compound	functional	remark	result
one Cu adatom on Cu(100) with substitutional Mn at x = 0.25 in the first atomic layer	transition-state theory on PBEsol	not checked against measurements; the added element's arrangement is assumed; the prefactor is assumed, and may be tenfold off	k_ex per path, adatom ↔ surface atom (T = 25 °C) 0.00049 s⁻¹; k_ex per path, adatom ↔ surface atom (T = 100 °C) 0.76 s⁻¹; k_ex per path, adatom ↔ surface atom (T = 250 °C) 3400 s⁻¹; k_ex per path, adatom ↔ surface atom (T = 400 °C) 350000 s⁻¹
a single Ru adatom on one layer of pseudomorphic Au on W(110)	transition-state theory on RPBE with r2SCAN+rVV10's prefactor	not checked against measurements; the added element's arrangement is assumed; the prefactor is assumed, and may be tenfold off	k_ex per path, adatom ↔ surface atom (T = 25 °C) 2.2e+07 s⁻¹; k_ex per path, adatom ↔ surface atom (T = 100 °C) 2.3e+08 s⁻¹; k_ex per path, adatom ↔ surface atom (T = 250 °C) 3.3e+09 s⁻¹; k_ex per path, adatom ↔ surface atom (T = 400 °C) 1.4e+10 s⁻¹
single Ru adatom on the Mo(110) surface alloy with 25 at.% Au in the outermost layer	transition-state theory on r2SCAN+rVV10	not checked against measurements; the added element's arrangement is assumed; the prefactor is assumed, and may be tenfold off	k_ex per path, adatom ↔ surface atom (T = 25 °C) 0.064 s⁻¹; k_ex per path, adatom ↔ surface atom (T = 100 °C) 33 s⁻¹; k_ex per path, adatom ↔ surface atom (T = 250 °C) 41000 s⁻¹; k_ex per path, adatom ↔ surface atom (T = 400 °C) 2.1e+06 s⁻¹
a single Co adatom on one layer of pseudomorphic Mo on Ta(110)	transition-state theory on RPBE with r2SCAN+rVV10's prefactor	not checked against measurements; the added element's arrangement is assumed; the prefactor is assumed, and may be tenfold off	k_ex per path, adatom ↔ surface atom (T = 25 °C) 0.13 s⁻¹; k_ex per path, adatom ↔ surface atom (T = 100 °C) 57 s⁻¹; k_ex per path, adatom ↔ surface atom (T = 250 °C) 57000 s⁻¹; k_ex per path, adatom ↔ surface atom (T = 400 °C) 2.6e+06 s⁻¹
Ir monomer on Ir(100)	transition-state theory on RPBE with r2SCAN+rVV10's prefactor	the same calculation in r2SCAN+rVV10 missed its lab check on barriers; the prefactor is assumed, and may be tenfold off	k_ex per path, adatom ↔ surface atom (T = 25 °C) 2300 s⁻¹; k_ex per path, adatom ↔ surface atom (T = 100 °C) 140000 s⁻¹; k_ex per path, adatom ↔ surface atom (T = 250 °C) 1.6e+07 s⁻¹; k_ex per path, adatom ↔ surface atom (T = 400 °C) 2.2e+08 s⁻¹
single Ir adatom on fcc Co(100)	transition-state theory on RPBE	the same calculation in r2SCAN+rVV10 missed its lab check on barriers; probably depends on the cell's size; the prefactor is assumed, and may be tenfold off	k_ex per path, adatom ↔ surface atom (T = 25 °C) 6.6e-06 s⁻¹; k_ex per path, adatom ↔ surface atom (T = 100 °C) 0.022 s⁻¹; k_ex per path, adatom ↔ surface atom (T = 250 °C) 230 s⁻¹; k_ex per path, adatom ↔ surface atom (T = 400 °C) 38000 s⁻¹
a single Ru adatom on Ru(0001) with Bi in a quarter of its top layer	transition-state theory on PBEsol	not checked against measurements; the search for paths was incomplete; a lower route may have been missed; the clean slab's structure differs between functionals; the added element's arrangement is assumed; the prefactor is assumed, and may be tenfold off	k_ex per path, adatom ↔ surface atom (T = 25 °C) 0.28 s⁻¹; k_ex per path, adatom ↔ surface atom (T = 100 °C) 120 s⁻¹; k_ex per path, adatom ↔ surface atom (T = 250 °C) 120000 s⁻¹; k_ex per path, adatom ↔ surface atom (T = 400 °C) 5.4e+06 s⁻¹
Mo_1 on Pd(100)	transition-state theory on r2SCAN+rVV10 with PBEsol's prefactor	this method missed its lab check on barriers; the adatom is metastable, as it's lower once it enters or rearranges the surface; functionals disagree on its spin; the slab's magnetism may be an artefact; the prefactor is assumed, and may be tenfold off	k_ex per path, adatom ↔ surface atom (T = 25 °C) 7.1e+09 s⁻¹; k_ex per path, adatom ↔ surface atom (T = 100 °C) 2.7e+10 s⁻¹; k_ex per path, adatom ↔ surface atom (T = 250 °C) 1.2e+11 s⁻¹
Ni_1 on Al(111)	transition-state theory on PBEsol with r2SCAN+rVV10's prefactor	the same calculation in r2SCAN+rVV10 missed its lab check on barriers; the prefactor is assumed, and may be tenfold off	k_ex per path, adatom ↔ surface atom (T = 25 °C) 1.3e+09 s⁻¹; k_ex per path, adatom ↔ surface atom (T = 100 °C) 6.2e+09 s⁻¹; k_ex per path, adatom ↔ surface atom (T = 250 °C) 3.6e+10 s⁻¹; k_ex per path, adatom ↔ surface atom (T = 400 °C) 9.7e+10 s⁻¹
one ruthenium adatom on a 1×1 commensurate copper overlayer two atomic layers thick on Rh(111)	transition-state theory on r2SCAN+rVV10	not checked against measurements; the program warned about an electronic state; the slab's magnetism may be an artefact; the added element's arrangement is assumed; the prefactor is assumed, and may be tenfold off	k_ex per path, adatom ↔ surface atom (T = 25 °C) 1.5e+06 s⁻¹; k_ex per path, adatom ↔ surface atom (T = 100 °C) 4.1e+07 s⁻¹; k_ex per path, adatom ↔ surface atom (T = 250 °C) 1.9e+09 s⁻¹; k_ex per path, adatom ↔ surface atom (T = 400 °C) 1.7e+10 s⁻¹